First-principles data

At the r2SCAN+rVV10 level, the 197Au Mössbauer parameters of Ag2 As1 Au1 Se4 (I-4, tetragonal) shows a quadrupolar splitting for Au of -0.37 mm/s, a V<sub>zz</sub>(Au) of -3.52 ×10²¹ V/m² and a (V<sub>xx</sub> − V<sub>yy</sub>)/V<sub>zz</sub> at the Au site of 0.00.
At the r2SCAN level, Fe1 Nb1 Pt1 Ru1 (Pmmm, orthorhombic) shows a V<sub>zz</sub>(Pt) of 10.1 ×10²¹ V/m² and a (V<sub>xx</sub> − V<sub>yy</sub>)/V<sub>zz</sub> at the Pt site of 0.38.
At the r2SCAN level, Ca2 La1 Sn1 (P4/mmm, tetragonal) shows an abs(C<sub>Q</sub>) for La of 40.7 MHz and a La NQR frequency ν<sub>NQR</sub> (highest line) of 8.72 MHz.
According to r2SCAN with HSE06 band edges, CrSi on β-Ga2O3(100) (remark: this method failed its lab check) has a Schottky barrier to the conduction band of 0.86 eV and a Schottky barrier to the valence band of 3.33 eV.
At the r2SCAN+U level, Ag3 Co1 F7 (P1, triclinic) shows a calculated band gap of 0.3 eV.
At the r2SCAN+rVV10 shifted to the HSE06 gap level, C<sub>14</sub>H<sub>10</sub>O<sub>4</sub>N<sub>2</sub> (P-1, triclinic) shows a reciprocal dispersive power of 9.6.
At the HSE06 level, Cs2 F6 Hg1 Na1 (Fm-3m, cubic) shows a largest absolute integrated magnetization in any Hg atomic sphere of 0.34 Bohr magnetons and a largest absolute integrated magnetization in any F atomic sphere of 0.12 Bohr magnetons.
According to r2SCAN+U, Cr2 F8 W1 (P-1, triclinic) has a √⟨u²⟩ per Cartesian component for Cr at 298 K of 0.096 Å, a √⟨u²⟩ per Cartesian component for W at 298 K of 0.089 Å and a √⟨u²⟩ per Cartesian component for F at 298 K of 0.128 Å.